Calculated properties

r2SCAN molecular dynamics run on dimerized Si(100) (2×1) carrying 3.4 Cl atoms/nm² on former H sites of an adlayer of one H per dimer atom, recoil ejection of SiCl from the surface, SiCl group with 3 Si–Si bonds to the solid and its Si at 1.96 Å below the outermost atom, launched as a whole along the outward normal, 1.18 nm² surface cell, T = 0 K (remark: not checked against measurements) finished: estimated asymptotic outward kinetic energy of SiCl for an initial recoil energy of 10.13 eV = 0.58 eV, estimated asymptotic outward kinetic energy of SiCl for an initial recoil energy of 11.38 eV = 3.09 eV